S1 Se7 Sn4 (P1); PBE0 (remark: doubtful: it includes the strain energy of another functional's geometry); E_mix (ref. SnS2 and SnSe2, both I-42d): 0.745 meV per atom